First-principles data

According to DFT-r2SCAN, the Mo-doped Σ27(115)[1-10] STGB in fcc Cu (ground-state solute position, one solute per 1.00 nm² of boundary) has a smallest Mo-Cu spacing around the Mo solute of 2.55 Å, a Bader charge of the Mo solute of 0.59 e, a Hirshfeld magnetic moment of the molybdenum solute of 0.97 Bohr magnetons and an atomic volume of the Mo solute (Voronoi) of 13.1 Å^3.